Calculated properties

We ran r2SCAN ΔSCF on r2SCAN+rVV10 geometries on an O atom (in C4H10O2Sb; bonded to C and Sb) of the adsorbed product of the step O-H* + Sb(OEt)3 → O-Sb(OEt)2* + EtOH on α-cristobalite SiO2(101) with 4.9 Q³ silanols/nm² (at a coverage of 0.61/nm²) (remark: its lab check passed, but had no case like this; the product may have lower forms; less sure, as electrons probably drifted into a level that the hole pulls down) and found that its core-level O 1s binding energy (from the vacuum level of the adsorbate-free surface, calibrated to one measured line) is 536.82 eV, its core-level O 1s binding-energy shift (relative to the substrate's own line) is -1.15 eV and its final-state (screening) part of the O 1s shift (relative to the substrate's own line) is -0.62 eV.

We ran r2SCAN on near-interfacial V_O defect with one H atom added, a-HfO2 on a-InGaZn4O7 (distance from interface 1 into the amorphous InGaZn4O7: 0.6 Å) (remark: one site in one model; the defect moves or rebonds away from this site; a lower state of another sort isn't counted; a lower structure may be missing; the passivant doesn't stay bonded at the defect; includes a wider rearrangement of the stack; its depth differs with its charge; not checked against measurements) and found that its binding energy (positive if bound) relative to a free H atom (charge +2 before and after) is 1.33 eV.

We ran RPBE on r2SCAN geometries on an Y atom occupying an Hf site in amorphous Hf41Si11N48 (mean value over the sites sampled) (remark: not checked against measurements; a learned potential made the glass; sites were chosen for an easy hop of the host's atom) and found that its binding energy to a neighbouring Hf vacancy (positive if they attract) is 0.20 eV, its barrier to hop into a neighbouring Hf vacancy is 1.23 eV and its activation energy of the vacancy hop relative to Hf's own (barrier difference less binding) is -0.62 eV.

When the band of the rock of CH3 bonded to N (mixed with the N-C stretch of CH3 bonded to N; the highest in wavenumber of 4 such; one mode per cell) at the reacting site after the step SiMe3(NMe2) → SiMe3* + NMe2* on bare hexagonal La2O3(0001) (1.2 nm² cell) is calculated with PBEsol (remark: not checked against measurements; the product may have lower forms; rough, from few k-points), the infrared intensity (per cell, summed over both in-plane directions) is 17 km/mol.

We ran r2SCAN on an O atom (bonded to 3 In and 1 Ga; 3.20 Å from the defect) at an O vacancy (charge 0; the missing O was bonded to 2 In and 1 Ga; nearest metals Ga at 1.6 Å, In at 1.9 Å, In at 2.6 Å, Ga at 3.1 Å and In at 3.6 Å) in amorphous In-Ga-O with In:Ga = 2:1 (remark: not checked against measurements; a learned potential made the glass; with the core hole its sign may differ) and found that its initial-state O 1s binding-energy shift (relative to its element's mean in the defect-free film) is -0.18 eV and its initial-state O 1s binding-energy shift (relative to the same atom without the defect) is -0.10 eV.

When a Zn atom (bonded to 4 O; to 5 O without the defect; 2.95 Å from the defect) at interstitial H (charge -1; as H on metal; nearest metals Ga at 1.7 Å, In at 1.9 Å, Zn at 2.8 Å, Zn at 2.9 Å and Zn at 3.2 Å) in amorphous In-Ga-Zn-O (In:Ga:Zn = 1:1:2) is calculated with HSE06 on r2SCAN geometries (remark: such values missed their lab check; a learned potential made the glass; usually not the lowest form at this charge), the quadrupole coupling C_Q of ⁶⁷Zn is 31.4 MHz.

When an ordered monolayer of the thiol C2H6S (R-SH → RS* + ½ H2, R = ethyl) on bare Ir(111) (3.93 molecules per nm², 1 per cell) is calculated with rev-vdW-DF2 (remark: not checked against measurements; a thicker slab probably binds a little more strongly), the reaction energy per molecule (from the uncoated surface and the gas, negative if favourable) is -1.83 eV and the reaction energy per area (from the uncoated surface and the gas, negative if favourable) is -7.2 eV/nm².

We ran r2SCAN on diffusion of the pair of substitutional As and a vacancy on Si sites along the (110) twin boundary in MnP-type NiSi (remark: not checked against measurements) and found that its segregation energy from the same defect in bulk NiSi (negative if bound) is -0.76 eV.

When a Zn atom (bonded to 4 O; 3.74 Å from the defect) at an O vacancy with one H 2.4 Å away (charge -1; as H on metal; the missing O was bonded to 1 Ga and 3 Zn; the metals nearest to the vacant site are Zn at 1.6 Å, Ga at 1.8 Å, Zn at 2.0 Å, Zn at 2.5 Å and Zn at 3.5 Å) in amorphous Ga-Zn-O with Ga:Zn = 1:2 is calculated with r2SCAN (remark: such values missed their lab check; a learned potential made the glass; metals trap two of the electrons, and in HSE06 such forms are almost never as stable as charge +1), the quadrupole coupling C_Q of ⁶⁷Zn is 24.4 MHz and the field-gradient asymmetry η is 0.57.

When a near-interface V_O–F defect in the o-Hf0.5Zr0.5O2(100)/a-SiO2 stack (within orthorhombic-phase Hf0.5Zr0.5O2 at a distance of 3.0 Å from interface 1) is calculated with HSE06 (remark: one site in one model; shallow levels aren't counted), the stable charge across the gap of orthorhombic Hf0.5Zr0.5O2 is 1 e.

When a substitutional copper impurity at the platinum site in PtAl2 (platinum dialuminide) (Fm-3m, cubic) (chemical potentials bounded by the elemental phases or spontaneous vacancy formation, competing compounds not considered) is calculated with optB86b-vdW on r2SCAN geometries (remark: not checked against measurements), the solution energy (Pt-rich, Cu from bulk Cu) is 2.06 eV and the solution energy (Al-rich, Cu from bulk Cu) is -0.60 eV.

When the etch step H(g) → H (on its neighbour Si), with the surface's Si-Si parted (the first reaction of H• near the Si-Si back bond of (*Ge)(*GeCl)(*Si)SiCl) on Cl-terminated Si0.5Ge0.5(100)-(2×1) surface with one Cl per dimer atom (1.22 nm² supercell) is calculated with transition-state theory on HSE06-D3(BJ)//r2SCAN+rVV10 (remark: this method missed its lab check on barriers; a lower path may exist; another bond may react more easily; one random arrangement of the alloy; semilocal DFT tends to lower or remove radicals' barriers; the saddle may be that of another motion), the log10 of the rate of crossing the barrier in s⁻¹ (from the gas at 1 Torr, per free site, 25 °C) is 4.3, the log10 of the rate of crossing the barrier in s⁻¹ (from the gas at 1 Torr, per free site, 250 °C) is 4.7 and the log10 of the rate of crossing the barrier in s⁻¹ (from the gas at 1 Torr, per free site, 600 °C) is 5.0.

When an oxygen-site vacancy complexed with a substitutional sulfur impurity at the oxygen site in β-gallium(III) oxide (C2/m, monoclinic) (first O site 3-coordinate by Ga, mean 1.91 Å, second O site 3-coordinate by Ga, mean 1.87 Å, spin-only moments 1 μB (charge +1) and 0 μB (charge 0), charge +1 in a higher-lying local minimum) is calculated with HISS (remark: one charge is never the lowest (negative U); such values missed their lab check), the emission width at 0 K (electron capture at charge +1) is 0.54 eV.

We ran optB86b-vdW on a bilayer of GaSe-type GaInS2 (S-In-Ga-S from the bottom) on HfSe2 in AbC BaaB stacking (sites lettered from the bottom, anions in capitals, strained to a common lattice) (remark: not checked against measurements; sensitive to the choice of valence shells) and found that its energy relative to AbC AccA stacking is 12.75 meV per unit cell and its interlayer spacing between the facing atomic planes is 3.087 Å.

We ran r2SCAN+rVV10//rev-vdW-DF2 on SiCl3CH3_ads → SiCl2CH3_ads + Cl_ads on silicon-terminated Mo5Si3(110) (remark: the same calculation in rev-vdW-DF2 missed its lab check) and found that its activation barrier from the adsorbed reactant is 0.70 eV and its energy of the transition state relative to the gas-phase reactant is 0.26 eV.

We ran r2SCAN+rVV10//rev-vdW-DF2 on the reaction SiH3Cl* → SiH3* + Cl* on Si-terminated Mo3Si(110) precovered with 3.7 N(CH3)2 per nm² (supercell area of 1.35 nm²) (remark: not checked against measurements; an adsorbed state may be short-lived; the layer rearranges into a higher form than its reference, and a lower one may exist; the search may have missed a lower arrangement of the layer) and found that its reaction energy (each species adsorbed separately) is 0.35 eV.

When Mg on Al's site next to Si on Al's site in rhombohedral LaAlO3 (R-3c) (in its lowest form at each charge) is calculated with HSE06 (remark: rough, as the host's stress is far from linear; not checked against measurements), the relaxation volume (charge 0) is 2.3 Å³, the slope of the formation energy with tensile biaxial strain in the (001) plane (charge 0) is -49 meV/%, the slope of the formation energy with tensile strain under uniaxial stress along [100] (charge 0, minimum over orientations) is -17 meV/% and the slope of the formation energy with tensile strain under uniaxial stress along [100] (charge 0, maximum over orientations) is -1 meV/%.

When the reaction Zn(C2H5)2(g) + NH2* → NH(ZnC2H5)* + C2H6(g) (exchange with a surface group; the two bonds swap partners) at a surface Ga atom on otherwise hydrogen-covered GaN(0001) surface (3/4 ML H, with an H-terminated Ga neighbour, 1.05 nm² supercell) is calculated with r2SCAN+rVV10 (remark: the saddle covers only a later part of the step; the surface rearranged as it relaxed), the Zn-N distance at the transition state (a bond that the reaction forms) is 1.88 Å, the C-H distance at the transition state (a bond that the reaction forms) is 1.31 Å, the Zn-C distance at the transition state (a bond that the reaction breaks) is 3.64 Å, the N-H distance at the transition state (a bond that the reaction breaks) is 1.52 Å and the lower bound on the transition state's imaginary frequency is 1071 cm-1.

When the etch step *OH + *OH → *O + H2O(g) (H2O forming from OH and a neighbouring OH; once the site has reacted with 2 HCl) on bare C-type (bixbyite) In2O3(111) (cell area 1.78 nm²) is calculated with RPBE//r2SCAN+rVV10 (remark: not checked against measurements; other bonds change too; the initial surface may have a lower form), the reaction energy (to the separated products, at the best site found) is 1.48 eV.

We ran r2SCAN on MgAl2O4 (magnesium aluminate) (Fd-3m, cubic) (spinel-type structure, shear on the (111) plane in the [1-10] direction, remaining stresses relaxed to zero) and found that its true shear stress (at 21% shear strain) is 11.5 GPa and its true shear stress (at 24.5% shear strain) is 12.5 GPa.

When Ru-for-Si substitution at the Si-terminated CoSi2(111)/Ta-terminated TaN(0001) (WC-type) CSL interface (0.86 nm² of interface per solute atom, surface cell ratio 7:12, relative rotation 10.9°, residual TaN strain -2.2% / -2.2%) is calculated with RPBE (remark: not checked against measurements; an idealized interface, with no sites tried inside the TaN; may depend strongly on the coverage; the solute relaxes over 1 Å off that site), the segregation energy from a substitutional site in bulk CoSi2 (negative if bound) (most stable site) is -1.08 eV.

We ran RPBE on rescaled rev-vdW-DF2 geometries on N absorbed interstitially just under the (111) surface of Mo (weakest-bound of 5 N_ads per cell (9.7 nm⁻²) taken to its lowest-energy N_sub site ≤ 2.15 Å deep, the rest remaining N_ads) (remark: the same calculation in rev-vdW-DF2 missed its lab check on pure metals; the layer reconstructs the surface, and other reconstructions may be lower; metastable, as a structure with one of the layer's atoms under the surface lies lower) and found that its energy relative to N on the surface is 1.07 eV.

We ran r2SCAN+rVV10 on a gain peak (mostly the antisymmetric C-H stretch of CH3 bonded to N) in the infrared difference spectrum (after less before, reacting groups only, field normal to the surface, 20 cm-1 line width) of the step N-Hf(NH2)(NMe2)2* + NH3 → N-Hf(NH2)2(NMe2)* + HNMe2 (earlier: Hf(NMe2)4 binds at N-H and loses NMe2 as HNMe2, then NH3 replaces the grafted group's NMe2 with NH2, releasing HNMe2) on β-Si3N4(0001) functionalized with NH2 at 6.0/nm² and NH at 6.0/nm² (1.5 nm² surface cell) (remark: not checked against measurements; the product may have lower forms) and found that its infrared intensity gained (per cell, as that of one line of the same height) is 3.5 km/mol.

We ran r2SCAN on a Ga atom (bonded to 4 O; 1.84 Å from the defect) at an O vacancy (charge +2; the missing O was bonded to 1 Ga and 3 Zn; nearest metals Ga at 1.8 Å, Zn at 2.0 Å, Zn at 2.3 Å, Zn at 2.5 Å and Ga at 2.9 Å) in amorphous In-Ga-Zn oxide (In:Ga:Zn = 1:1:4) (remark: not checked against measurements; a learned potential made the glass; without the cell's charged background, about 0.2 eV higher per unit of positive charge; with the core hole its sign may differ) and found that its initial-state Ga 1s binding-energy shift (relative to its element's mean in the defect-free film) is 0.53 eV and its initial-state Ga 1s binding-energy shift (relative to the same atom without the defect) is 0.81 eV.

We ran r2SCAN + T-matrix and Boltzmann transport on interstitial silicon in ZnInGaO4 (indium gallium zinc oxide) (R3m, rhombohedral) (orientationally averaged, ordered configuration, +4 charge state, without scattering by free carriers) (remark: this method missed its lab check on dopants that give free carriers; the defect's scattering is probably a little low; rough, as it's largely extrapolated to long waves; the real, disordered material conducts heat much less well; rough, as an atom is too loosely held to be harmonic; its structure depends on the supercell's size) and found that its lattice thermal conductivity at 300 K (1e21 defects/cm³) is 3.11 W/(m K).

We ran r2SCAN on a nitrogen interstitial complexed with a substitutional silicon impurity at the aluminum site in AlN (aluminum nitride) (charge +1, Cs symmetry, local vibrational mode: the 2nd highest of 2, mostly of atoms other than the defect's N and Si, in a phonon gap) (remark: its lab check passed, but had no case like this) and found that its isotope shift of the harmonic wavenumber (³⁰Si in place of ²⁸Si at the defect's Si) is -0.7 cm-1.

We ran r2SCAN+rVV10 on Al0.75Sc0.25N in the flat-layer P6_3/mmc-type hexagonal structure (planarity imposed), cation sites 6.25% occupied by Hf and 2.08% vacant for charge neutrality (in-plane cell vectors of the wurtzite phase's (0001) plane scaled by -2% biaxial strain, one special quasi-random Al32Sc12Hf3N48 cell) and found that its effective coordination number of N is 3.2 and its mean bond length of N is 1.863 Å.

When MoO2Br2 on the Si-terminated tetragonal MoSi2(112) surface at an initial I coverage of 5.6 atoms/nm² (supercell area of 1.24 nm²) is calculated with r2SCAN+rVV10//rev-vdW-DF2 (remark: the search may have missed a lower arrangement of the layer; a rough estimate, and no saddle), the energy to press the molecule through the layer, relative to the gas is 0.11 eV.

We ran PBEsol on r2SCAN+rVV10 geometries on a WSi2(110)/Pca2_1-ZrO2(001)/WSi2(110) heterostructure under short-circuit boundary conditions (8 cation planes thick, tetragonal WSi2 strained to fit the film, abrupt single-domain model, polarization counted from cubic fluorite) (remark: the same calculation in HSE06 missed its lab check; the electrode is strained by up to 7.2%) and found that its electron barrier (interface that the polarization points away from) is 1.00 eV, its electron barrier (interface that the polarization points toward) is 2.00 eV and its hole barrier (interface that the polarization points toward) is 1.86 eV.

When the Al_4 cluster on a 1T-SnS2 monolayer (adsorbed without reacting with the surface) is calculated with HSE06+D3(BJ)//r2SCAN+rVV10 (remark: the same calculation in r2SCAN+rVV10 missed its lab check; rests on an intact structure that is metastable against reacting with the surface; the flat form isn't level), the energy of the heaped or upright form less the flat-lying form is 1.28 eV.

When P on Si's site next to P on Si's site in ZrSiO4 (I41/amd) (charge +1, spin 1/2, about Cs symmetry, nucleus: O with 1 Si at 1.61 Å and 2 Zr at 2.19 to 2.21 Å, 2.21 Å from the atom with the most spin, mean of 2 alike) is calculated with r2SCAN on HSE06 geometries (remark: this charge is never the stable one), the net spin on the atom (in its Voronoi cell) is 0.035 electrons.

We ran PBEsol on InAs (indium arsenide) (F-43m, cubic) (under (001)[100] shear, all other stress components relaxed) (remark: not checked against measurements) and found that its engineering shear strain at the peak stress is 26.9 %.